LiBiOS (space group Pca2_1); r2SCAN shifted to the HSE06 gap+SOC; direct absorption at 589 nm 26 per μm
non-crystalline 76.5SiO2–12.3Al2O3–11.1La2O3 (mol%); r2SCAN+U with HSE06's shift (remark: a learned potential made the glass); theoretical Tauc gap 6.483 eV; refractive index at 633 nm 1.648
monoclinic hafnium(IV) oxide (space group P2_1/c), Ta atom occupying a Hf lattice site (Ta_Hf), in the growth that favours it most; r2SCAN with HSE06 band edges; formation energy with Fermi level in mid gap -0.97 eV
SrLa2As2 (space group P4/mbm); r2SCAN+rVV10; field gradient Vzz (Sr) 1.62 ×10²¹ V/m²; field gradient's asymmetry (Sr) 0.53; quadrupole coupling size (Sr) 12.0 MHz; highest NQR line (Sr) 1.94 MHz; field gradient Vzz (La) -10.8 ×10²¹ V/m²; field gradient's asymmetry (La) 0.43
gamma-Sr2GeSe4; r2SCAN+rVV10; vibrational free energy (200 K) -7 meV/atom
GeRuS (space group Pmn2_1); r2SCAN+SOC (remark: The undoped crystal's own electrons and holes change the coefficient by 10 μV/K or more up to 10¹⁸ per cm³ at 600 K and up to 10¹⁹ at 900 K, and the second set's often at heavier doping and lower temperature too. Those values, of which some even have their sign reversed, hang on the gap, and on giving electrons and holes the same relaxation time. r2SCAN usually makes a gap too narrow); undoped conductivity over relaxation time (300 K) 2.7e-06 ×10¹⁸ per Ω m s
a-Ba0.8Si0.2O1.2/gallium nitride stack; DFT (r2SCAN) (remark: a learned potential made the glass); insulator density 4.862 g/cm³; insulator's optical permittivity 3.234
C18H24Au2Cl2N8P2 (space group P-1); r2SCAN+rVV10; field gradient Vzz (Au) -59.5 ×10²¹ V/m²; field gradient's asymmetry (Au) 0.08; quadrupole coupling size (Au) 787 MHz; highest NQR line (Au) 394 MHz